[DFT-r2SCAN] Cu4ZnHgSn2Se6Te2 in Cm, +1.5% uniaxial strain along [010]: longest Sn bond length in the first coordination shell = 2.796 Å, mean transverse normal strain = -0.496 %
[r2SCAN+D3(BJ)] ZrTaSnS6 in Cm, +1% biaxial strain in the (001) plane: longest Sn bond length in the first coordination shell = 2.628 Å, relative change in the (001) interplanar spacing = -0.740 %
[DFT-r2SCAN] ε-SnAg₃, -2% (100) biaxial strain: longest Sn bond length in the first coordination shell = 3.019 Å, relative change in the (100) interplanar spacing = 2.430 %
[DFT-r2SCAN] SnSi₂ in Pmna: longest Sn bond length in the first coordination shell = 2.801 Å